Calculations on a neutral Bi antisite on the Ag site in Cs$_{4}$Ag$_{2}$PBi (Amm2, No. 38) (32-atom cell) with DFT-r2SCAN yield a maximum change in position of a host atom of 0.635 angstrom.